Simulation summary

- NiPtIr$_2$Si$_4$ (Pm, No. 6), biaxial ε$_∥$ = -2.4%, (100) plane: PET-OMAD-S (machine-learned potential) average volume per atom 13.5 A^3/atom